Simulation summary

amorphous gallium-zinc oxide (1:1 Ga:Zn), O vacancy holding one H (charge 0; with one electron trapped on metals); HSE06 on r2SCAN geometries (remark: not checked against measurements; a learned potential made the glass; such forms are almost never the stable ones; some sites may ionize in a larger cell); site-averaged root-mean-square width of the overall ESR hyperfine envelope from In, Ga and H nuclei (19 sites): 74.3 mT; standard deviation σ of the entire electron paramagnetic resonance spectrum due to indium, gallium and hydrogen hyperfine splittings, smallest of 19 sites: 2.4 mT; σ of the entire EPR pattern (In, Ga and H hfs), max of 19 sites: 152.7 mT; SD (1σ) of the rms width of the whole EPR hyperfine pattern (In, Ga and H nuclei, 19 sites): 43.1 mT
a-Ga2O3, O vacancy (charge +1; the missing O was bonded to 4 Ga; nearest metals Ga at 1.7 Å, Ga at 2.1 Å, Ga at 2.2 Å, Ga at 2.3 Å and Ga at 3.3 Å); HSE06 on r2SCAN geometries (remark: not checked against measurements; a learned potential made the glass; this form is never the stable one in HSE06); second-moment width √M_2 of the full In, Ga and H ESR hyperfine envelope: 110.9 mT; root-mean-square width of the entire electron spin resonance spectrum arising from indium, gallium and hydrogen hyperfine interactions (neglecting the nucleus that broadens it most): 7.8 mT; unpaired-spin participation ratio relative to the cell size (about 180 atoms): 0.027